DFT results

monoclinic AlNbO4 (#13) | MACE-MPA-0 (machine-learned potential) (remark: without LO-TO splitting) | highest zone-center phonon frequency: 783 cm⁻¹